First-principles data

We ran WC on Mn4Ir2Rh4Pt2Al3Ga in Fmm2 (remark: doubtful: it includes the strain energy of another functional's geometry) and found that its enthalpy of mixing ΔH_mix from the P-4m2 end members Mn₂IrRh₂PtAl₂ and Mn₂IrRh₂PtGa₂ is -0.643 meV/atom.
When GaAlPtRh₂IrMn₂ in I2₁2₁2₁ is calculated with WC (remark: doubtful: it includes the strain energy of another functional's geometry), the enthalpy of mixing ΔH_mix from the P-4m2 end members Mn₂IrRh₂PtAl₂ and Mn₂IrRh₂PtGa₂ is -0.817 meV/atom.